[r2SCAN] C at interstitial positions of the Σ5 (310)[001] symmetric tilt grain boundary in fcc Cu, 40-site bicrystal (narrowest width 3.6 Å, GBs 12 Å apart) with one C per 0.20 nm² of GB, stretched normal to the GB plane at 0 K with the lateral cell vectors frozen: ½(σxx + σyy) at peak σzz, z along the loading normal, tension positive = 8.8 GPa, shear traction on the boundary plane at the peak normal stress = 0.0 GPa